Task: estimate the DFT-r2SCAN result for InIrY4(100) surface in F-43m.
Answer: surface energy 1.22 J/m2

Task: estimate the strained cells' stresses (r²SCAN) result for NbCoSn in F-43m.
Answer: longitudinal modulus, as AMSET was given it 283 GPa

Q: What does r²SCAN+U give for MoY2O5 in Pnma (remark: without scattering by spins)?
A: The lattice thermal conductivity along a at 300 K by the Boltzmann equation in r2SCAN+U is 7.24 W/(m K), the lattice thermal conductivity along b at 300 K by the Boltzmann equation in r2SCAN+U is 10.02 W/(m K), the lattice thermal conductivity along c at 300 K by the Boltzmann equation in r2SCAN+U is 7.51 W/(m K), the lattice thermal conductivity in its best direction at 300 K by the Boltzmann equation in r2SCAN+U is 10.02 W/(m K) and the mean lattice thermal conductivity with one isotope of each element at 300 K by the Boltzmann equation in r2SCAN+U is 8.33 W/(m K).

Task: estimate the DFT-r2SCAN result for ZnIn2GeN4 in I-42m.
Answer: formation energy -0.17 eV/atom